Formula	Symmetry	Case	experiment	Theory	Remark	Result
tetragonal VIr₂(001) slab	I4₁/amd, no. 141	thickness t = 17.3 Å	-	GGA-PBEsol	-	computed band-gap energy 0.00 eV
tetragonal ScSi₂TaO₈	I4̄, no. 82	-	-	DSH	-	computed widest gap in the density of states around EF 6.468 eV; computed ε(lowest unoccupied) − ε(highest occupied) 6.468 eV
tetragonal Mg₄AlSn(101) slab	P4/mmm, no. 123	thickness t = 15.4 Å	-	MS-B86bl	doubtful	electronic density of states near the Fermi level (within about 0.2 eV) 0.339 states/eV per atom
tetragonal MoCo₂Al	P4/mmm, no. 123	neutral C interstitial, 32-atom supercell, referenced to the pure elements	-	r²SCAN+rVV10	-	formation energy E_f 0.52 eV
K2MnF5	P4/mmm	-	-	GGA-PBEsol	not the ground state	B0 24 GPa
tetragonal MgZn₄Se₅(100) slab	I4̄, no. 82	thickness t = 4.5 Å	-	r²SCAN	-	CBM depth below vacuum 3.70 eV
rhombohedral V₃Mo₃Si₂(101̄0) slab	R32, no. 155	thickness t = 9.7 Å	-	r²SCAN	-	mean nearest-neighbor separation 2.423 Å; height difference between the highest and lowest nuclei in the film 8.347 Å; shortest interatomic distance d_min 2.299 Å
monoclinic Ni₂AlP(010) slab	P2₁/c, no. 14	thickness t = 13.6 Å	-	HSE06	-	computed band-gap energy 0.00 eV
Ca2Pt2Ge	Fdd2	-	-	MACE-MPA-0 (machine-learned potential)	without LO-TO splitting	highest optical phonon frequency at Γ 235 cm-1
tetragonal Ru₄FeGa₅(110) slab	P4/mmm, no. 123	thickness t = 8.4 Å	-	r²SCAN	doubtful	work function φ 4.73 eV
SrMgAlSi3	P3m1	-	-	r²SCAN	-	ρ 3.076 g cm⁻³; mean nearest-neighbor separation 2.678 Å; lattice parameter a 4.511 Å; c-axis length 6.835 Å; average distance between Si and its 7 nearest neighbours 2.718 Å; average distance between Al and its 7 nearest neighbours 2.715 Å
1T-silicon ditelluride	-	substitutional C impurity at the Si site, 1/9 substitution	-	SevenNet-l3i5 (machine-learned potential)	doubtful: it includes the strain energy of another functional's geometry	ΔE_sub 3.33 eV
triclinic La₅Lu₃Si₈O₂₈	P1, no. 1	-	-	SevenNet-0 (machine-learned potential)	-	B0 124 GPa
tetragonal Ti₃Ru₂Cu	P4/mmm, no. 123	substitutional Mn impurity at the Cu site, 1/4 substitution	-	r²SCAN	-	lattice parameter a 3.060 Å; c-axis length 9.127 Å; mean distance between the dopant and its 8 nearest neighbours 2.611 Å; relative change in volume per atom -0.857 %
Na2ZnSn2S6	Fdd2	-	band gap = 2.71 eV (orthorhombic)	HSE06	-	computed widest gap in the density of states around EF 2.875 eV; computed ε(lowest unoccupied) − ε(highest occupied) 2.875 eV
monoclinic Sc₆Zr₂O	C2/m, no. 12	-	-	HSE06	doubtful: it includes the strain energy of another functional's geometry	formation energy -0.64 eV/atom